DFT results

Calculations on Ge7Si (No. 115) ((001) biaxial strain, ε∥ = -2.4%, ε⊥ = 0) with GFN1-xTB (tight binding) yield a calculated VBM–CBM gap of 0.00 eV.